Computed values

formula & space group & system & method & remark & result \\
\hline
bare CoSi2(111), ending in a Si-Co-Si trilayer & - & HfCl4 adsorbed, 1.10 nm² cell, gas at 10 Pa & transition-state theory on r2SCAN+rVV10 & not checked against measurements & log10(equilibrium coverage) of the molecularly adsorbed species at 250 °C, as a fraction of sites and with reactions neglected -2.8 \\
reaction 3 Al3Ti(s) + Al(CH3)3(g) → 3 TiC(s) + 10 Al(s) + 9/2 H2(g) & - & - & optB88-vdW//rev-vdW-DF2 & this method missed its lab check, putting depositions too far uphill & ΔE_elec of reaction 0.29 eV; free energy of reaction, ΔGr, at 200 °C and a partial pressure of 1 bar for each gas -2.22 eV; free energy of reaction, ΔGr, at 300 °C and a partial pressure of 1 bar for each gas -2.57 eV; free energy of reaction, ΔGr, at 400 °C and a partial pressure of 1 bar for each gas -2.92 eV \\
Mo & Im-3m, no. 229 & yttrium on the molybdenum sublattice at the γus configuration for (110) slip by 1/2[1-11] & r²SCAN & - & yttrium Bader net charge at the nearest site to the fault plane 1.28 e; shortest interatomic distance from Y at the site adjacent to the fault plane (closest site) 2.825 Å; Bader charge on Y in the bulk-like region far from the fault 1.24 e; shortest interatomic distance to Y at a site far from the fault 2.809 Å; relaxation volume Ω_rel in the bulk-like region distant from the fault 7.7 Å3 \\
bare α-quartz SiO2(0001), closed by siloxane bridges & - & recoil ejection of Si from the surface, Si recoil perpendicular to and away from the surface, site 0.63 Å below the outermost atom, 4 Si–O surface bonds, cell area 1.44 nm², 0 K & r2SCAN molecular dynamics & not checked against measurements & Eth for recoil ejection 25.6 eV; threshold recoil energy divided by the unrelaxed removal energy 1.23 \\
a 2-atom Ru cluster on Ru(0001), with a full layer of H in fcc hollows & - & lowest form found, including any reaction with the surface & r2SCAN+rVV10 & it reacts with the surface, and a lower structure may well be missing & shortest Ru-Ru internuclear distance in the cluster 2.40 Å; distance to the nearest surface H atom 1.59 Å; overall charge state of the cluster from Bader charge analysis 0.60 e; net spin magnetisation of the cluster by Hirshfeld partitioning 0.0 μB; metal–support adhesion energy of the whole cluster, with the free cluster held in its adsorbed shape (positive if bound) 6.70 eV \\
protonolysis reaction Al(CH₃)₂Cl(g) + HI(g) → Al(CH₃)₂I(g) + HCl(g) & - & - & r2SCAN-D4//ωB97X-D3(BJ) & the same calculation in ωB97M-V missed its lab check on activation energies; the saddle lies below the separated products & ΔH‡(298 K) relative to separated reactants on the singlet surface -20.7 kJ/mol \\
*WO₂Cl → *WOCl + *O on t-WSi₂(112) (tetragonal phase, Si-terminated) & - & - & r2SCAN+rVV10//rev-vdW-DF2 & the same calculation in rev-vdW-DF2 missed its lab check; the saddle has no imaginary mode on a rigid slab & transition-state energy relative to the adsorbed reactant 1.34 eV \\
pair of neutral Ti and Se atoms in vacuum & - & lowest electronic state found, unrestricted calculation & scalar-relativistic LDA & unlike r2SCAN's & Nα − Nβ at R = 1.1 Å 2; Nα − Nβ at R = 1.4 Å 0.00; Nα − Nβ at R = 1.5 Å 0.00; Nα − Nβ at R = 1.6 Å 0.00 \\
rocksalt-structured Al₀.₆₇Sc₀.₃₃N with substitutional Hf (18.8% of cation sites) and charge-compensating cation vacancies (6.25% of cation sites) & - & zero pressure, one Al₂₀Sc₁₆Hf₉N₄₈ SQS & HSE06 on r2SCAN+rVV10 geometries & this method missed its lab check & computed band-gap energy (counting any defect levels) 1.44 eV \\
substitutional N at the O site in a-InGaZnO with In:Ga:Zn = 1:1:2 & - & site: O, original neighbors: Zn 1.93 Å, Zn 2.01 Å, In 2.08 Å, Zn 2.11 Å & HSE & a learned potential made the glass; not checked against measurements, and a related check on crystals missed; a single hole may be bound too weakly; one site in one model & U_eff 0.14 eV \\
pristine Rh(111) & - & surface Rh atom (bonded to 9 Rh, and to F of the adsorbate; level with the adsorbate-free surface's top heavy atom; one of 6 alike) beside reacted F2 (split into 2 × F (on Rh)), adsorbate coverage of 1.01 per nm² & r2SCAN+rVV10 & other products may be lower & shortest Rh–Rh bond length 2.60 Å; Rh-Rh bond length (max) 2.74 Å; interatomic distance of the Rh-F bond (substrate to adsorbate) 2.23 Å \\
pristine Cu(111) & - & reacted COS (split into CO (on Cu) and S (on Cu)), adsorbate coverage of 1.14 per nm² & r2SCAN on r2SCAN+rVV10 geometries & other products may be lower & work function Φ of the adsorbate/substrate system 5.26 eV \\
transition state of the gas-phase reaction Mo(MeCp)(CO)2(NO) + SiH(NH2)3 → MoH(CO)2(NO) + Si(NH2)3(cyclo[C(CH3)CHCHCHCH]) & - & singlet path; second reactant: a molecular model of a hydride on nitride; surface modeled: silicon nitride & ωB97X-D3(BJ) & another of the model's groups binds in the highest saddle, which may lie too low & imaginary-mode wavenumber (magnitude) 173 cm-1; Mo–Si distance for the extra bond between the two reactants 2.77 Å; bond order (Mayer) of the additional Mo···Si bonding interaction between the reactants 0.28; Mo–N distance for the extra bond between the two reactants 2.25 Å; bond order (Mayer) of the additional Mo···N bonding interaction between the reactants 0.40; Hirshfeld charge of the first reactant fragment -0.04 e \\
pair of neutral B and Os atoms in vacuum & - & zero of energy at infinitely separated atoms, lowest electronic state obtained & scalar-relativistic ωB97M-V & not checked against measurements; lacks spin-orbit coupling, which matters here & V(r = 0.7 Å) 189.4 eV; V(r = 0.8 Å) 110.5 eV; V(r = 0.9 Å) 64.88 eV; V(r = 1 Å) 37.79 eV; V(r = 1.1 Å) 20.42 eV; V(r = 1.2 Å) 9.924 eV \\
gas-phase reaction VI → V + I & - & - & PBE0-D3(BJ) & a ground state's spin is unsure & ΔH_diss(298 K) of the bond 329.7 kJ/mol; ΔrS(298 K, 1 bar) 89 J/(mol K) \\
a-InGaO (In:Ga = 2:1) & - & O atom (bonded to 4 In; to 3 In without the defect; 2.80 Å from the defect) at interstitial H (charge -1; as a hydroxyl; nearest metals Ga at 2.4 Å, In at 2.5 Å, Ga at 2.6 Å, In at 2.6 Å and In at 2.7 Å) & HSE06 on r2SCAN geometries & such values missed their lab check; a learned potential made the glass; metals trap two of the electrons, and in HSE06 such forms are almost never as stable as charge +1 & ¹⁷O NMR quadrupolar coupling parameter C_Q -2.64 MHz \\